DFT results

In2Ni3PBr (R3m, No. 160), biaxially strained by +2% in the (0001) plane, cell otherwise fixed by WC -> average DOS within approximately ±0.2 eV of the Fermi level 0.465 states/eV per atom
AlInPI (P4mm, No. 99), fixed InGaPI cell by rev-vdW-DF2 -> average DOS within approximately ±0.2 eV of the Fermi level 0.357 states/eV per atom, average Fermi velocity 5.904 10⁵ m/s